DFT results

crystal & space group & system & functional & remark & electronic DOS in a window of about ±0.4 eV centered on the Fermi energy [states/eV per atom] \\
\hline
Cd5 Cu2 & P63/mmc & +1.5% uniaxial strain along [0001], other dimensions held & PBE & - & 0.264 \\
Mn1 Zn4 & Im-3m & +2% uniaxial strain along [001] & PBE & not the ground state; doubtful & 0.719 \\